Q: What does r²SCAN give for orthorhombic CsAgCl<sub>2</sub>?
A: The optical dielectric constant calculated with r2SCAN is 3.18.

Task: estimate the DD-r²SCANH with spin-orbit coupling result for CsTlAg<sub>2</sub>Te<sub>2</sub> (space group P-3m1, trigonal).
Answer: DD-r2SCANH minimum direct gap minus fundamental gap 0.07 eV

Task: estimate the r²SCAN result for Pb<sub>2</sub>Ga<sub>2</sub>S<sub>5</sub> (space group I-4m2, tetragonal).
Answer: formation energy per atom -0.56 eV/atom

Q: What does DD-r²SCANH with spin-orbit coupling give for LiZnHB2O5 (space group P1)?
A: The DD-r2SCANH minimum direct gap minus fundamental gap is 0.40 eV.

Q: What does r²SCAN+rVV10 give for Co2I3Cl (space group I41/acd)?
A: The largest site-resolved magnetic moment is 2.38 μ_B, the μ_0M_s is 0.00 T and the energy of the lowest non-ferromagnetic order relative to the ferromagnetic state is -32 meV per magnetic atom.

Task: estimate the r²SCAN result for Li2PtGa (space group F-43m).
Answer: crystallographic density D<sub>x</sub> 8.51 g/cc, formation energy with respect to competing phases -54 meV/atom, cohesive energy of the solid 3.61 eV/atom and density of states at the Fermi energy 0.33 per eV per atom

Task: estimate the optB86b-vdW result for zirconium tribromide (space group C2/m, monoclinic).
Answer: crystallographic density D<sub>x</sub> 4.61 g/cc and formation energy with respect to competing phases 26 meV/atom
In experiments on ZrBr3 (phase not stated), the density is 4.52 g/cm³.

Task: estimate the r²SCAN+U result for KMoO<sub>2</sub> (space group R-3m, rhombohedral).
Answer: net spin moment 0.00 μB/atom